DFT results

compound & space group & case & theory & remark & bulk modulus K [GPa] \\
\hline
Ni3CuAl2 & P3m1 & - & EAM (force field) & doubtful: it relaxed to a cell whose proportions differ from the given one's by over 8% & 65 \\
Ca2Cu3AlGe4 & P-4m2 & - & PET-OMat-S (machine-learned potential) & - & 74 \\
CoPtY₂ & P4/mmm, No. 123 & cell parameters taken from Y₂CoNi & r2SCAN & - & 120 \\
Ag₃Ba₃Cd₂GaGe₆ & F222, No. 22 & - & PET-OMat-S (machine-learned potential) & - & 50 \\
Cs3Na3P2 & P3m1 & - & MACE-MPA-0 (machine-learned potential) & - & 12 \\
HfSi & Fm-3m & - & MACE-MPA-0 (machine-learned potential) & - & 112 \\
CaI₄K₂ & C2/m, No. 12 & - & PET-MAD-S 1.6 (machine-learned potential) & - & 12 \\
CaCu₆Si₂ & P4/mmm, No. 123 & - & PET-OMAD-S (machine-learned potential) & - & 112 \\
As₂CdLaLi & P3m1, No. 156 & - & r2SCAN & - & 60 \\
Ge₂PbSi & Amm2, No. 38 & - & PET-OMat-S (machine-learned potential) & - & 49 \\
Pd4InSn2Sb & Pmm2 & on the lattice of Ni4InSn2Sb & PBEsol & - & 245 \\
Mg4Pt2PdAg & R-3m & - & PET-OMat-S (machine-learned potential) & - & 96 \\
AlInPt₆ & P4/mmm, No. 123 & - & PBEsol & - & 240 \\
C₅STi₆ & C2/m, No. 12 & - & SevenNet-0 (machine-learned potential) & - & 238 \\
HgMg₄O₅ & I4/mmm, No. 139 & - & MACE-MPA-0 (machine-learned potential) & - & 117 \\
HfReSe3Te & P3m1 & - & r²SCAN+rVV10 & doubtful & 28 \\
Ag₂Cl₆LuNa & R3, No. 146 & under 6 GPa & PBEsol & - & 59 \\
Ag₂Al & I4/mmm, No. 139 & - & HSE06 & - & 97 \\
MoCr4In & F-43m & - & HSE06 & - & 243 \\
BaNi3Si & P4/nmm & - & SevenNet-0 (machine-learned potential) & - & 90 \\
MgHg3Te4 & P-4m2 & - & PET-OMat-S (machine-learned potential) & - & 33 \\
Ga₂Ir₃Ta & P4/mmm, No. 123 & under 5 GPa & r2SCAN & - & 291 \\
Sc3Ti3P2As3Sb & Cm & - & PET-MAD-S 1.6 (machine-learned potential) & - & 95 \\
Sr3Al3Si2VO14 & P321 & - & PBEsol & - & 108 \\